DFT results

We ran r2SCAN on the orthorhombic BaPd3Sb4 (023) surface [Cmcm] and found that its work function φ is 3.99 eV.

When the rhombohedral LuTi2B4C (01-15) surface [R-3m] is calculated with r2SCAN, the work function φ is 3.81 eV.

We ran r2SCAN on the rhombohedral MgScS2 (10-14) surface [R-3m] and found that its work function φ is 2.52 eV.

We ran r2SCAN on the orthorhombic TaW2B (010) surface [Cmcm] and found that its work function φ is 5.08 eV.

We ran r2SCAN on the (11-20) surface of Ta3NbN4 [P-6m2] and found that its work function φ is 4.68 eV.

We ran r2SCAN on the (210) surface of MoTc2Si [P42/mmc] and found that its work function φ is 4.63 eV.

We ran r2SCAN on the (110) surface of Mo3Ir [Pm-3n] and found that its work function φ is 4.30 eV.

We ran r2SCAN on the trigonal Li5Al4 (01-11) surface [P-3m1] and found that its work function φ is 3.14 eV.

When the cubic Ti3Sb (211) surface is calculated with r2SCAN, the work function φ is 3.67 eV.

When the trigonal CaZr2N3 (10-13) surface [P-3m1] is calculated with r2SCAN, the work function φ is 2.20 eV.

When the orthorhombic perovskite SrRhO3 (011) surface is calculated with r2SCAN, the work function φ is 4.35 eV.

We ran r2SCAN on the (151) facet of orthorhombic tricobalt phosphide (Co3P) [Cmcm] and found that its work function φ is 4.62 eV.